Simulation summary

single Ir adatom on Ir(111) at −3% biaxial strain by transition-state theory on RPBE with r2SCAN+rVV10's prefactor (remark: not checked against measurements) → per-path rate constant for hopping in the lowest-barrier direction at 25 °C 5.5e+06 s⁻¹, per-path rate constant for hopping in the lowest-barrier direction at 100 °C 7.2e+07 s⁻¹, per-path rate constant for hopping in the lowest-barrier direction at 250 °C 1.4e+09 s⁻¹, per-path rate constant for hopping in the lowest-barrier direction at 400 °C 6.9e+09 s⁻¹
single Mo adatom on Ru(0001) with 0.25 ML Au substituted into the top layer by transition-state theory on r2SCAN+rVV10 (remark: not checked against measurements; the slab's magnetism may be an artefact; the added element's arrangement is assumed) → per-path rate constant for hopping in the lowest-barrier direction at 25 °C 2.4e-18 s⁻¹, per-path rate constant for hopping in the lowest-barrier direction at 100 °C 3e-12 s⁻¹, per-path rate constant for hopping in the lowest-barrier direction at 250 °C 2.7e-05 s⁻¹, per-path rate constant for hopping in the lowest-barrier direction at 400 °C 0.19 s⁻¹
single Ru adatom on W(110) with 0.25 ML Mn substituted into the top layer by transition-state theory on RPBE with PBEsol's prefactor (remark: not checked against measurements; the added element's arrangement is assumed) → per-path rate constant for hopping in the lowest-barrier direction at 25 °C 0.021 s⁻¹, per-path rate constant for hopping in the lowest-barrier direction at 100 °C 13 s⁻¹, per-path rate constant for hopping in the lowest-barrier direction at 250 °C 20000 s⁻¹, per-path rate constant for hopping in the lowest-barrier direction at 400 °C 1.1e+06 s⁻¹
single Cu adatom on Mo(110) with 0.25 ML Sn substituted into the top layer by transition-state theory on RPBE with r2SCAN+rVV10's prefactor (remark: not checked against measurements; the added element's arrangement is assumed) → per-path rate constant for hopping in the lowest-barrier direction at 25 °C 880 s⁻¹, per-path rate constant for hopping in the lowest-barrier direction at 100 °C 72000 s⁻¹, per-path rate constant for hopping in the lowest-barrier direction at 250 °C 1.1e+07 s⁻¹, per-path rate constant for hopping in the lowest-barrier direction at 400 °C 1.8e+08 s⁻¹
single Pt adatom on 1L-WSe2 by transition-state theory on PBEsol with r2SCAN+rVV10's prefactor (remark: the same calculation in r2SCAN+rVV10 missed its lab check on barriers) → per-path rate constant for hopping in the lowest-barrier direction at 25 °C 150 s⁻¹, per-path rate constant for hopping in the lowest-barrier direction at 100 °C 21000 s⁻¹, per-path rate constant for hopping in the lowest-barrier direction at 250 °C 5.6e+06 s⁻¹, per-path rate constant for hopping in the lowest-barrier direction at 400 °C 1.2e+08 s⁻¹
Hf adatom on Co(0001) by transition-state theory on r2SCAN+rVV10 with RPBE's prefactor (remark: this method missed its lab check on barriers) → per-path rate constant for hopping in the lowest-barrier direction at 25 °C 2.8e+09 s⁻¹, per-path rate constant for hopping in the lowest-barrier direction at 100 °C 9.9e+09 s⁻¹, per-path rate constant for hopping in the lowest-barrier direction at 250 °C 4.2e+10 s⁻¹
adsorbed Au monomer on Si(100)-(2×1) with one Cl at each end of every surface dimer by transition-state theory on PBEsol with r2SCAN+rVV10's prefactor (remark: the same calculation in r2SCAN+rVV10 missed its lab check on barriers; it lies within the top layers, so is no ordinary adatom) → per-path rate constant for hopping in the lowest-barrier direction at 25 °C 7.6e+06 s⁻¹, per-path rate constant for hopping in the lowest-barrier direction at 100 °C 7.5e+07 s⁻¹, per-path rate constant for hopping in the lowest-barrier direction at 250 °C 1e+09 s⁻¹, per-path rate constant for hopping in the lowest-barrier direction at 400 °C 4.4e+09 s⁻¹
isolated Cu atom adsorbed on Rh(111) covered by two pseudomorphic Ru overlayers by transition-state theory on r2SCAN+rVV10 with PBEsol's prefactor (remark: not checked against measurements; the slab's magnetism may be an artefact; the added element's arrangement is assumed; only a scale, as the barrier is under 3 kT) → per-path rate constant for hopping in the lowest-barrier direction at 250 °C 1.6e+11 s⁻¹, per-path rate constant for hopping in the lowest-barrier direction at 400 °C 2.7e+11 s⁻¹
a single W adatom on diamond(111), with one H on each top C atom by transition-state theory on r2SCAN+rVV10 (remark: this method missed its lab check on barriers; a lower site between the capping atoms may have been missed; the prefactor is assumed, and may be tenfold off; only a scale, as the barrier is under 3 kT) → per-path rate constant for hopping in the lowest-barrier direction at 25 °C 5.3e+12 s⁻¹, per-path rate constant for hopping in the lowest-barrier direction at 100 °C 6.9e+12 s⁻¹, per-path rate constant for hopping in the lowest-barrier direction at 250 °C 1e+13 s⁻¹, per-path rate constant for hopping in the lowest-barrier direction at 400 °C 1.3e+13 s⁻¹
a single Cu adatom on Cu(100) with Ni in a quarter of its top layer by transition-state theory on RPBE with r2SCAN+rVV10's prefactor (remark: not checked against measurements; the added element's arrangement is assumed) → per-path rate constant for hopping in the lowest-barrier direction at 25 °C 120 s⁻¹, per-path rate constant for hopping in the lowest-barrier direction at 100 °C 16000 s⁻¹, per-path rate constant for hopping in the lowest-barrier direction at 250 °C 4e+06 s⁻¹, per-path rate constant for hopping in the lowest-barrier direction at 400 °C 8.6e+07 s⁻¹
a single Ru adatom on bare NiSi(010), in the setting Pnma, whose b is the shortest axis by transition-state theory on RPBE with r2SCAN+rVV10's prefactor (remark: the same calculation in r2SCAN+rVV10 missed its lab check on barriers; probably depends on the cell's size; the thin slab distorts; the surface is metastable, as it has a lower form) → per-path rate constant for hopping in the lowest-barrier direction at 25 °C 9.2e-18 s⁻¹, per-path rate constant for hopping in the lowest-barrier direction at 100 °C 9e-12 s⁻¹, per-path rate constant for hopping in the lowest-barrier direction at 250 °C 6.1e-05 s⁻¹, per-path rate constant for hopping in the lowest-barrier direction at 400 °C 0.37 s⁻¹
single Rh adatom on uncoated AlN(10-10) by transition-state theory on HSE06//r2SCAN+rVV10 with r2SCAN+rVV10's prefactor (remark: the same calculation in r2SCAN+rVV10 missed its lab check on barriers) → per-path rate constant for hopping in the lowest-barrier direction at 25 °C 6e+07 s⁻¹, per-path rate constant for hopping in the lowest-barrier direction at 100 °C 5e+08 s⁻¹, per-path rate constant for hopping in the lowest-barrier direction at 250 °C 5.5e+09 s⁻¹, per-path rate constant for hopping in the lowest-barrier direction at 400 °C 2.1e+10 s⁻¹